Simulation summary

Formula & Method & Split-off energy of the valence edge in r2SCAN [eV] & Spin splitting at the valence edge in r2SCAN [meV] & Spin splitting at the conduction edge in r2SCAN [meV] & Linear coefficient of the conduction edge's spin splitting in r2SCAN [eV Å] & Share of Rashba's pattern in the conduction edge's spins in r2SCAN [%] \\
\hline
ZnTe & r2SCAN with spin-orbit coupling & 0.866 & 0.000 & 0.000 & 0.00 & 0.00 \\